DFT results

CrTaC2 (space group P4/mmm), (110) surface, 4.3 Å film by PBEsol → nearest-neighbor distance averaged over all atoms 1.991 Å, film thickness (nucleus to nucleus) 2.103 Å, shortest interatomic distance 1.923 Å
MgBaS2 (100) surface (space group Pnma), 14.3 Å thick by HSE06 → nearest-neighbor distance averaged over all atoms 2.580 Å, film thickness (nucleus to nucleus) 15.62 Å, shortest interatomic distance 2.318 Å
Hg3STe2 (space group Cmc21), (100) surface, 13.4 Å film by r²SCAN → nearest-neighbor distance averaged over all atoms 2.641 Å, film thickness (nucleus to nucleus) 11.58 Å, shortest interatomic distance 2.525 Å
GaAgSc2 (110) surface (space group P4/mmm), 7.0 Å thick by r²SCAN → nearest-neighbor distance averaged over all atoms 2.846 Å, film thickness (nucleus to nucleus) 5.092 Å, shortest interatomic distance 2.771 Å
millerite (nickel sulphide) (space group R3m), (11-20)-oriented surface, 9.4 Å thick by r²SCAN → nearest-neighbor distance averaged over all atoms 2.194 Å, film thickness (nucleus to nucleus) 8.194 Å, shortest interatomic distance 2.163 Å
indium monophosphide (001) surface (space group P42/mnm), 14.6 Å thick by HSE06 → nearest-neighbor distance averaged over all atoms 2.513 Å, film thickness (nucleus to nucleus) 12.91 Å, shortest interatomic distance 2.478 Å
RuIr2Cu2Al4 (space group I-4m2), (100) surface, 6.1 Å film by r²SCAN → nearest-neighbor distance averaged over all atoms 2.401 Å, film thickness (nucleus to nucleus) 5.281 Å, shortest interatomic distance 2.308 Å
SnNi2Nb, (110)-oriented film, around 11 angstroms thick, outermost tin swapped out for germanium by PBEsol → nearest-neighbor distance averaged over all atoms 2.529 Å, thickness d from the bottommost to the topmost atom 8.781 Å, nearest-neighbor distance between a substituted site and the rest of the film 2.493 Å
LaIrGeN, (100) film, about 10 Å thick (on the ordered crystal's own axes), with Ru for the outermost Ir by PBEsol → nearest-neighbor distance averaged over all atoms 2.135 Å, thickness d from the bottommost to the topmost atom 8.393 Å, nearest-neighbor distance between a substituted site and the rest of the film 2.405 Å
AlCu5Pt4 (100) surface (space group P-1), 8.4 Å thick by r²SCAN → nearest-neighbor distance averaged over all atoms 2.506 Å, film thickness (nucleus to nucleus) 7.525 Å, shortest interatomic distance 2.448 Å
NiCo2Hf3Si3 (11-20) surface (space group P3m1), 3.9 Å thick by r²SCAN → nearest-neighbor distance averaged over all atoms 2.275 Å, film thickness (nucleus to nucleus) 2.812 Å, shortest interatomic distance 2.185 Å
Mn6V5Ge (010) surface (space group Cmmm), 6.0 Å thick by r²SCAN (remark: doubtful) → nearest-neighbor distance averaged over all atoms 2.571 Å, film thickness (nucleus to nucleus) 4.367 Å, shortest interatomic distance 2.560 Å
Rh4Cr3Mo (100) surface (space group I4/mmm), 3.7 Å thick by PBEsol (remark: not the ground state) → nearest-neighbor distance averaged over all atoms 2.512 Å, film thickness (nucleus to nucleus) 2.011 Å, shortest interatomic distance 2.425 Å
Al3CoRu2 (100) surface (space group P4/nmm), 4.1 Å thick by PBEsol → nearest-neighbor distance averaged over all atoms 2.489 Å, film thickness (nucleus to nucleus) 2.491 Å, shortest interatomic distance 2.471 Å
LiUN2 (space group I41/amd), (001) surface, 16.5 Å film by PBEsol → nearest-neighbor distance averaged over all atoms 2.182 Å, film thickness (nucleus to nucleus) 13.64 Å, shortest interatomic distance 2.162 Å
Al3Ga2As4Sb (010) surface (space group Imm2), 4.1 Å thick by HSE06 → nearest-neighbor distance averaged over all atoms 2.418 Å, film thickness (nucleus to nucleus) 3.667 Å, shortest interatomic distance 2.382 Å
Mn6Nb7 (10-11) surface (space group R-3m), 4.2 Å thick by r²SCAN → nearest-neighbor distance averaged over all atoms 2.618 Å, film thickness (nucleus to nucleus) 3.643 Å, shortest interatomic distance 2.518 Å
SnZrS4 (space group Cm), isolated sheet, 4L by HSE06+D3 → nearest-neighbor distance averaged over all atoms 2.545 Å, thickness d from the bottommost to the topmost atom 21.30 Å, average interlayer distance d 6.129 Å
NiCaCN (100) surface (space group P4/nmm), 6.8 Å thick by r²SCAN → nearest-neighbor distance averaged over all atoms 1.755 Å, film thickness (nucleus to nucleus) 5.206 Å, shortest interatomic distance 1.249 Å
AlIn3N4 (11-20) surface (space group R-3m), 4.8 Å thick by r²SCAN → nearest-neighbor distance averaged over all atoms 2.167 Å, film thickness (nucleus to nucleus) 3.327 Å, shortest interatomic distance 1.962 Å
Ta3AsP2 (11-20) surface (space group P-6m2), 9.9 Å thick by r²SCAN → nearest-neighbor distance averaged over all atoms 2.503 Å, film thickness (nucleus to nucleus) 9.096 Å, shortest interatomic distance 2.444 Å
GaRu3Ti2 (10-10) surface (space group P-3m1), 3.7 Å thick by r²SCAN → nearest-neighbor distance averaged over all atoms 2.467 Å, film thickness (nucleus to nucleus) 2.545 Å, shortest interatomic distance 2.302 Å
AlCrTiC (11-20) surface (space group P-6m2), 4.4 Å thick by r²SCAN → nearest-neighbor distance averaged over all atoms 2.119 Å, film thickness (nucleus to nucleus) 2.979 Å, shortest interatomic distance 1.898 Å
Rh2AgSn2, (100) film, about 11 Å thick (on the ordered crystal's own axes), with Co for the outermost Rh by PBEsol → nearest-neighbor distance averaged over all atoms 2.672 Å, thickness d from the bottommost to the topmost atom 9.774 Å, nearest-neighbor distance between a substituted site and the rest of the film 2.545 Å